Simulation summary

compound; symmetry; system; theory; mean radial shift ⟨Δr⟩ of the defect's first neighbours (negative if inward) [Å]; maximum host-atom displacement [Å]
MoTiTe4; No. 187; neutral antisite molybdenum on the titanium sublattice, (0001)-oriented, in-plane biaxial strain of +1.5%, supercell size 24 atoms; rev-vdW-DF2; -0.018; 0.019
MoTiSe2Te2; No. 156; neutral antisite selenium on the molybdenum sublattice, 24-site supercell; rev-vdW-DF2; 0.183; 0.241
In6P5As; No. 21; neutral phosphorus vacancy (site 3 of 3), 24-site supercell; r2SCAN meta-GGA; -0.146; 0.481
GaIn3Te2Se2; No. 156; neutral selenium vacancy (next to 3 In), 32-site supercell; PBE+D3(BJ); -0.257; 0.258